Calculated properties

| Crystal | Symmetry | Theory | Remark | Formation energy [eV/atom] |
|---|---|---|---|---|
| Nb2ZrN3 | P-6m2 | WC | - | -1.7 |
| GaLa2Ca | P4mm | DFT (LDA) | doubtful: it includes the strain energy of another functional's geometry | -0.2 |
| LaSb2O4I | P4/mmm | mBEEF | - | -2.0 |
| ScSbSe | P4/nmm | rSCAN | - | -1.2 |
| AuLi2I | Fm-3m | hybrid DFT (HSE06) | - | -0.6 |
| MgKRbGeO4 | I-4 | BLYP | doubtful: it includes the strain energy of another functional's geometry | -2.1 |
| In6NPSb4 | Pmm2 | DFT (r2SCAN) | - | -0.1 |
| ZnGeN2 | I-42d | DFT (PBEsol) | - | -0.3 |
| Sn2CaSe3 | P-3m1 | DFT (r2SCAN) | - | -1.0 |
| BiSc3Se4Cl4 | Cm | HSE06+D3(BJ) | - | -1.8 |
| In2CdSiO6 | R3 | MACE-MPA-0 (machine-learned potential) | - | -1.9 |
| Cu2Zr3Hf | P4mm | vdW-DF3-opt1 | - | -0.2 |